HSE06 gives ordered KC<sub>2</sub>N<sub>2</sub>I<sub>0.5</sub>Br<sub>0.5</sub> [#12] (remark: doubtful: it includes the strain energy of another functional's geometry) an energy of mixing ΔE<sub>mix</sub> (reference states: KC<sub>2</sub>N<sub>2</sub>I and KC<sub>2</sub>N<sub>2</sub>Br, both in space group C2/m) of 0.387 meV/atom.